DFT results

Within HSE, Tl4Cr2F2ICl5 (C2/m, #12) (remark: doubtful: it includes the strain energy of another functional's geometry) is found to have a formation energy referenced to the Immm phases of Tl2CrFCl3 and Tl2CrFI3 of 23.71 meV atom⁻¹.